First-principles data

NaCaBiSeS2 [Imm2]; r²SCAN+rVV10; mean atomic volume 24.1 Å³ per atom
Nb2MoOs intermetallic [Fm-3m]; DFT-r2SCAN; mean atomic volume 16.3 Å³ per atom